Simulation summary

| Crystal | Symmetry | Method | Result |
|---|---|---|---|
| rhombohedral Br<sub>12</sub>CSc<sub>7</sub> | R3 | r2SCAN+rVV10 | electrons per atom (filled shells, Sc 3d) 1.8; band centre from the valence band top (filled shells, Sc 3d) -3.10 eV; electrons per atom (filled shells, C 2p) 3.5; band centre from the valence band top (filled shells, C 2p) -3.08 eV; electrons per atom (filled shells, Br 4p) 5.4; band centre from the valence band top (filled shells, Br 4p) -5.09 eV |
| monoclinic Y<sub>2</sub>Co<sub>3</sub>Ru<sub>3</sub>B<sub>4</sub> (yttrium cobalt ruthenium boride) | P2/m | r2SCAN meta-GGA | electrons per atom (filled shells, B 2p) 2.5; band centre from the Fermi level (filled shells, B 2p) -3.88 eV |
| triclinic C<sub>12</sub>H<sub>15</sub>O<sub>2</sub>S<sub>4</sub>Sb | P-1 | r2SCAN+rVV10 | electrons per atom (filled shells, Sb 5s) 1.8; band centre from the valence band top (filled shells, Sb 5s) -7.27 eV; electrons per atom (filled shells, Sb 5p) 2.3; band centre from the valence band top (filled shells, Sb 5p) -2.44 eV; electrons per atom (filled shells, H 1s) 0.7; band centre from the valence band top (filled shells, H 1s) -5.38 eV |
| orthorhombic intermetallic ZrAgInSn | Pmmm | r2SCAN meta-GGA | electrons per atom (filled shells, Zr 4d) 3.4; band centre from the Fermi level (filled shells, Zr 4d) -2.18 eV; electrons per atom (filled shells, Ag 4d) 9.8; band centre from the Fermi level (filled shells, Ag 4d) -5.34 eV; electrons per atom (filled shells, In 5s) 1.2; band centre from the Fermi level (filled shells, In 5s) -6.10 eV |
| orthorhombic C<sub>4</sub>H<sub>4</sub>IN<sub>3</sub> | Cmce | r2SCAN+rVV10 | electrons per atom (filled shells, I 5p) 4.9; band centre from the valence band top (filled shells, I 5p) -1.94 eV |
| orthorhombic intermetallic Ti<sub>5</sub>FeCo<sub>6</sub> | Immm | r2SCAN meta-GGA | electrons per atom (filled shells, Ti 3d) 3.0; band centre from the Fermi level (filled shells, Ti 3d) -2.44 eV; electrons per atom (filled shells, Fe 3d) 6.5; band centre from the Fermi level (filled shells, Fe 3d) -3.75 eV; electrons per atom (filled shells, Co 3d) 7.8; band centre from the Fermi level (filled shells, Co 3d) -2.73 eV |
| cubic BaAlGe (barium aluminum germanide) | P2<sub>1</sub>3 | r2SCAN meta-GGA | electrons per atom (filled shells, Ge 4p) 3.5; band centre from the Fermi level (filled shells, Ge 4p) -2.60 eV |
| monoclinic C<sub>6</sub>H<sub>4</sub>BrNO<sub>2</sub> | P2<sub>1</sub>/c | r2SCAN+rVV10 | electrons per atom (filled shells, C 2p) 2.6; band centre from the valence band top (filled shells, C 2p) -5.03 eV; electrons per atom (filled shells, H 1s) 0.6; band centre from the valence band top (filled shells, H 1s) -5.99 eV; electrons per atom (filled shells, O 2p) 4.7; band centre from the valence band top (filled shells, O 2p) -3.54 eV |
| rhombohedral Rb<sub>2</sub>U<sub>3</sub>IrO<sub>12</sub> (rubidium uranium iridium oxide) | R-3m | r2SCAN meta-GGA | electrons per atom (filled shells, Ir 5d) 6.4; band centre from the valence band top (filled shells, Ir 5d) -3.57 eV; electrons per atom (filled shells, O 2p) 4.6; band centre from the valence band top (filled shells, O 2p) -3.53 eV |
| monoclinic RbPb<sub>2</sub>BiCl<sub>8</sub> (rubidium lead bismuth chloride) | P2/m | r2SCAN+rVV10 | electrons per atom (filled shells, Rb 4p) 6.0; band centre from the valence band top (filled shells, Rb 4p) -8.90 eV; electrons per atom (filled shells, Pb 6s) 2.0; band centre from the valence band top (filled shells, Pb 6s) -6.15 eV; electrons per atom (filled shells, Pb 6p) 1.2; electrons per atom (filled shells, Bi 6s) 2.0 |
| CsSr2PaO5 | Immm | r2SCAN meta-GGA | electrons per atom (filled shells, Cs 5p) 5.9; band centre from the valence band top (filled shells, Cs 5p) -7.46 eV; electrons per atom (filled shells, Pa 6d) 1.7; band centre from the valence band top (filled shells, Pa 6d) -2.56 eV; electrons per atom (filled shells, Pa 5f) 1.6; band centre from the valence band top (filled shells, Pa 5f) -1.33 eV |
| trigonal KCaPrCl<sub>6</sub> (potassium calcium praseodymium chloride) | P-31c | r2SCAN+rVV10 | electrons per atom (filled shells, K 3p) 6.0; band centre from the valence band top (filled shells, K 3p) -10.77 eV; electrons per atom (filled shells, Pr 5d) 1.6; electrons per atom (filled shells, Cl 3p) 5.6; band centre from the valence band top (filled shells, Cl 3p) -0.91 eV |